Simulation summary

r2SCAN molecular dynamics run on clean amorphous HfO2 after replacing O with 2 F at 2.5 nm⁻², recoil ejection of HfF from the surface, collective outward surface-normal recoil of 17.96 eV on HfF with its co-shared ligands, 3 Hf-O, 3 Hf-F and 1 F-Hf substrate bonds, Hf 2.83 Å below the highest atom, 1.19 nm² cell, 0 K, one trajectory, ejecta = kicked atoms and ligands that came along, less those that separated (remark: may be off, as the trajectory didn't conserve energy well; a learned potential made the glass) finished: surface-normal kinetic energy of the escaping fragment at 151.44 fs = 2.02 eV, surface-normal kinetic energy of the escaping fragment at 198.04 fs = 0.93 eV, surface-normal kinetic energy of the escaping fragment at 262.64 fs = 1.01 eV, surface-normal kinetic energy of the escaping fragment at 310.01 fs = 1.39 eV, surface-normal kinetic energy of the escaping fragment at 361.48 fs = 0.57 eV